Calculations on a (100) slab of BiKO2 (C2/c) (film thickness 15.9 Å) with DFT-LDA yield an IP of 5.47 eV.

Calculations on a (110) slab of BBaBiO4 (C2/m) (film thickness 9.5 Å) with HSE06 hybrid DFT yield a calculated Eg^dir of 3.816 eV.

With optB88-vdW, we obtain for a neutral bromine monovacancy in Br2H4MnO2 (C2/m) (36-atom host supercell) (remark: not the ground state) a calculated widest gap in the density of states around EF of 1.512 eV and a calculated energy separation between the highest filled and lowest empty states of 0.179 eV.

Calculations on MnNi2Zn (P4/mmm) with PBEsol+DMFT yield a largest long-lived d-shell local moment in the paramagnetic state of 3.490 μB and a largest instantaneous d-shell moment m_inst of 3.634 μB.

Calculations on NNi3 (P6_322) with PBEsol+DMFT yield a largest long-lived d-shell local moment in the paramagnetic state of 0.095 μB and a largest instantaneous d-shell moment m_inst of 1.073 μB.

Calculations on tantalum substituting for niobium in NbTe4Zr (P-3m1) (1 out of 4) with BEEF-vdW (remark: doubtful: it includes the strain energy of another functional's geometry) yield a substitution energy E_sub of 0.31 eV.

Calculations on nickel substituting for zinc in Pt7Sr3Zn2 (C2/m) (1 out of 6) with r2SCAN meta-GGA yield a unit cell dimension a of 9.595 Å, a unit-cell edge length b of 5.540 Å, a unit-cell parameter c of 9.138 Å, an average bond length at the dopant site (6 nearest neighbors) of 2.564 Å and a relative change in volume per atom of -0.571 %.

With HSE06+D3, we obtain for ZrMo2O8 (P-3m1) (remark: doubtful: two programs disagree under rev-vdW-DF2) an elastic modulus C11 of 116.7 GPa, an elastic modulus C12 of 55.81 GPa and an elastic modulus C44 of 15.64 GPa.

Calculations on indium substituting for tin (site 1 of 3) in Fe6Sn6Ti (P6/mmm) (1 out of 18) with DFT (PBEsol) (remark: not the ground state) yield a density of states N(E) averaged over approximately EF ± 0.4 eV of 0.863 states/eV per atom, a near-EF spin polarization of -19.54 %, a total magnetization of the cell of 38.69 μB and a maximum local spin moment of 2.146 μB.

Calculations on InMgSc2 (Pmmm) with r2SCAN+SOC yield an enthalpy of formation of -0.33 eV atom⁻¹.

With r2SCAN meta-GGA, we obtain for indium substituting for aluminum (site 3 of 4) in Al5Ni2Ti (P2/m) (1 out of 20) a unit cell dimension a of 4.615 Å, a unit-cell edge length b of 5.613 Å, a unit-cell parameter c of 4.626 Å, an average bond length at the dopant site (12 nearest neighbors) of 2.805 Å and a relative change in volume per atom of 1.652 %.

Calculations on Mg3PtAu2 (P4/mmm) with BLYP yield a density of states N(E) averaged over approximately EF ± 0.2 eV of 0.313 states/eV per atom.